Simulation summary

Al1 As2 Ga2 P1 (space group I-4m2, No. 119), -1.2% equibiaxial strain in (100) by GW (G0W0 from PBE) -> calculated band gap 1.8 eV
Ga4B2N3P3 (space group P3m1), at 6 GPa by DFT-LDA -> average volume per atom 12 Å^3/atom
Nb1 O8 W3, two-dimensional structure by DFT (PBEsol) -> average nearest-neighbor distance ⟨dNN⟩ 2.022 Å, vertical distance between the top and bottom atoms 2.420 Å, a-axis length 2.845 Å, unit-cell edge length b 9.872 Å, mean bond length between the O site and its 3 nearest neighbours 2.038 Å
In3 P1 Sb2 (space group I4/mmm, No. 139), ε_[100] = +1.6%, uniaxial by revPBE -> near-Fermi-level density of states (DOS, window half-width ≈ 0.2 eV) 0.589 states/eV per atom